DFT results

compound & symmetry & system & theory & remark & result \\
\hline
oxygen vacancy with incorporated nitrogen near the interface between amorphous SiO₂ and the amorphous InGaZnO₄ beneath it & - & a-InGaZnO₄ side of interface 1, d = 6.4 Å & HISS & one site in one model; the defect moves or rebonds away from this site; includes a wider rearrangement of the stack; an unsure charge correction; the same calculation in HSE06 missed its lab check & (+5/+4) charge transition level above the a-InGaZnO₄ VBM 1.77 eV \\
bare Cu(100) surface & - & reaction NH3 → NH2* + H* (dissociative adsorption), 1.01 nm² surface cell & r2SCAN+rVV10 & - & Bader charge of the reacting N atom at the transition state -1.10 e; Bader charge of the reacting H atom at the transition state 0.02 e \\
an adlayer of SiH on Si/Ti-terminated Ti5Si3(0001) & - & 1.44 nm² cell & RPBE//rev-vdW-DF2 & not checked against measurements & ΔE_f per adsorbate at 2.8 nm^-2 vs. SiH₄(g) and H₂(g), mean -0.36 eV; ΔE_f per adsorbate at 6.9 nm^-2 vs. SiH₄(g) and H₂(g), mean -0.43 eV; ΔE_f per adsorbate at 8.3 nm^-2 vs. SiH₄(g) and H₂(g), mean -0.30 eV; ΔE_f per adsorbate at 11.1 nm^-2 vs. SiH₄(g) and H₂(g), mean -0.13 eV; ΔE_f per adsorbate at 12.5 nm^-2 vs. SiH₄(g) and H₂(g), mean -0.07 eV; ΔE_f per adsorbate at 14.6 nm^-2 vs. SiH₄(g) and H₂(g), mean 0.00 eV \\
α-cristobalite SiO₂(101) with a single-silanol density of 4.9 nm⁻² & - & reaction O-H* + O-Mg(C5H5)* → (O)2Mg* + CpH (later ligand exchange; following O-H* + MgCp2 → O-Mg(C5H5)* + CpH; the grafted Mg is bonded to one O and one OH of the surface), 1.63 nm² supercell & transition-state theory on RPBE//r2SCAN+rVV10 & r2SCAN+rVV10 missed its lab check on barriers; a lower path may exist; may be largely strain & log₁₀ k at 100 °C (barrier crossing, k in s⁻¹) 7.3; log₁₀ k at 200 °C (barrier crossing, k in s⁻¹) 8.4; log₁₀ k at 300 °C (barrier crossing, k in s⁻¹) 9.1; log₁₀ k at 400 °C (barrier crossing, k in s⁻¹) 9.7 \\
carbon substituting for oxygen together with added hydrogen near the amorphous Al₂O₃/amorphous InGaZnO₄ interface & - & a-InGaZnO₄ side of interface 1, d = 1.2 Å & DFT-HSE06 & one site in one model; its depth differs with its charge; not checked against measurements & binding energy of H relative to a free H atom (positive if bound), charge state -1 before and after binding 3.24 eV \\
hydrogenated amorphous silicon carbide (SiC:H) with 42% H (modelled as Si40C44H60) & - & reaction Si-CH3 + H2S → Si-SH + CH4 of one molecule with one Si-CH3 bond, at one 1.88 Å bond picked as typical, with the attacked Si bonded to 4 C, and the leaving C to 3 H and 1 Si at angles of 106°, 108° and 120° to the bond & r2SCAN on r2SCAN+rVV10 geometries & the same calculation in r2SCAN+rVV10 missed its lab check on reaction energies; the glass is a bond-switching model & reaction energy (relative to the gas-phase molecule and pristine glass, by-product in the gas phase, negative if exothermic) -0.81 eV \\
low-density a-InGaZnO₄ model with ρ = 5.53 g·cm⁻³ & - & O atom (bonded to 1 In, 1 Ga and 1 Zn; 1.65 Å from the defect) at two interstitial H from a split H2 (charge 0; as one H on metal and a hydroxyl; the metals nearest to either H are Zn at 1.7 Å, Zn at 1.7 Å, Zn at 2.3 Å, Ga at 2.4 Å and Ga at 2.6 Å) & DFT-r2SCAN & such values missed their lab check; a learned potential made the glass & C_Q (e²qQ/h) of ¹⁷O 4.91 MHz; quadrupole asymmetry parameter η 0.51 \\
zinc-blende GaAs & F-43m & S on As's site next to a vacancy of As, net spin 0 μB at charge 0 and 1 μB at charge -1 & DD-r2SCAN & the same atoms are lower as another defect; it has rearranged away from the named sites; one vibration describes it poorly; such values missed their lab check & dimensionless Huang–Rhys coupling constant S for the defect relaxing in charge state 0 from its charge -1 geometry 34; ħΩ (charge 0, 0/-1 configuration coordinate) 11 meV; dimensionless Huang–Rhys coupling constant S for the defect relaxing in charge state -1 from its charge 0 geometry 86; ħΩ (charge -1, 0/-1 configuration coordinate) 10 meV; FWHM at 0 K of the luminescence from hole capture by a centre of charge -1 0.06 eV \\
AlN(10-10), with one OH on each top Al and one H on each top N & - & reaction O-H* + InMe3 → O-InMe2* + CH4 (first ligand exchange), 0.93 nm² cell & r2SCAN+rVV10 & - & d(H–C) at the TS (bond formed) 1.56 angstrom; d(In–O) at the TS (bond formed) 2.49 angstrom; R(O-H) in the transition-state geometry, bond broken 1.11 angstrom; R(In-C) in the transition-state geometry, bond broken 2.51 angstrom; lower bound on the TS imaginary frequency 566 cm-1 \\
α-aluminium oxide & - & F_O-C_O pair, in the q = -3 charge state & DFT-r2SCAN & leaves out electrons in basins with no nucleus & Bader charge of one Al atom 0.7 Å from the defect center 2.22 e; Bader charge of one Al atom 2.0 Å from the defect center 2.47 e; Bader charge of one O atom 2.1 Å from the defect center -1.69 e; Bader charge of one Al atom 2.5 Å from the defect center 2.30 e; mean Bader charge on 2 O atoms at 2.6 Å from the defect centre -1.69 e; Bader charge of one Al atom 2.6 Å from the defect center 2.44 e \\
(0001) face of beta-Si₃N₄ carrying 6.0 NH₂ sites and 6.0 NH sites per nm² & - & band of the Si-N stretch of NH bonded to Ru and Si (one mode per cell) at the reacting site after the step N-H* + RuCp2 → N-Ru(C5H5)* + CpH, cell area 1.5 nm² & rev-vdW-DF2 & the product may have lower forms & mean length of the bonds involved in the stretch 1.717 angstrom \\
near-interface V_O–N defect in the o-HfO₂(100)/a-SiO₂ stack & - & orthorhombic HfO₂ side, distance to interface 1 = 0.7 Å & TASK & one site in one model; a metastable level in HSE06; the defect moves or rebonds away from this site; includes a wider rearrangement of the stack; a nearby site is lower; a lower state of another sort isn't counted; the same calculation in HSE06 missed its lab check & ε(+4/+3) − E_VBM (orthorhombic HfO₂) 0.87 eV \\
Ruddlesden-Popper Sr₄Ti₃O₁₀ with Sr-site Pb substitution (x = 4/2 per formula unit) & - & lowest-energy configuration found, zero stress, SG P1, ideal RP axes a ≤ b, single-domain, 0 K, strain held fixed & r2SCAN+rVV10 with PBEsol's Born charges and ε∞ & this method missed its lab check; the cell is polar, so this may be a frozen ferroelectric's response; its symmetry isn't settled & lowest principal value of the static dielectric constant κ 38.4; middle eigenvalue of the static dielectric tensor 91.1; static relative permittivity ε_r (maximum principal value) 130 \\
SiC & P63mc & interstitial Ni at the threading edge (a-type) dislocation, 4H polytype, Burgers vector 1/3⟨11-20⟩, line along [0001], glide plane (1-100), lowest core structure found, one defect per 10.1 Å of line & HSE06 on r2SCAN geometries & the same calculation in r2SCAN missed its lab check in Si; the clean core has a lower form, which was corrected for; may not be converged with the cell's size; a better reconstructed core would probably bind less & binding energy to the dislocation in charge state 0 (positive = attractive) 6.37 eV \\
dissociation NH₃* → NH₂* + H* on the Mo(110) surface precovered with 1.1 toluene molecules per nm² & - & surface cell area 1.75 nm² & r2SCAN+rVV10//rev-vdW-DF2 & not checked against measurements & reaction energy at infinite separation of the adsorbed species -1.02 eV \\
S diffusion along the coincidence interface of Ir(111) with N-terminated wurtzite AlN(000-1) & - & 4:3 coincidence cell, rotation angle 30°, AlN strained by 1% and 1% & DFT-r2SCAN & this method missed its lab check; an idealized interface & E_seg relative to the most stable bulk Ir site (negative = bound) -2.43 eV \\